Simulation summary

Compound	Symmetry	Functional	Bulk modulus [GPa]
AuK2Br2Cl2	Cmmm	optB88-vdW	16
Cd2Be4S5Se	R3m	DFT-PBEsol	76
B2NP	P3m1	DFT-PBEsol	224
In3NiAg	P3m1	DFT-PBEsol	86
CuNi3Fe2	P4/mmm	DFT-PBEsol	202
V2TiC2	R-3m	SevenNet-l3i5 (machine-learned potential)	144
Ir4Nb	I4/m	DFT-HSE06	348
Rh6Mg2C	Fm-3m	PET-MAD-S 1.6 (machine-learned potential)	201